{"formula": "Ti(CH₃)F₃ adsorbed on the Al-terminated Al₃Ti(110) surface", "xc": "rev-vdW-DF2", "shortest Ti-Ti bond length at the adsorbate/surface interface [Å]": 2.64, "shortest interfacial Ti–Al bond, adsorbate Ti to surface Al [Å]": 2.78, "shortest interfacial C–Al bond, adsorbate C to surface Al [Å]": 2.18, "shortest interfacial F–Al bond, adsorbate F to surface Al [Å]": 1.86, "adsorbate Ti–C bond length [Å]": 2.29, "max. C-H bond length (adsorbate) [Å]": 1.12}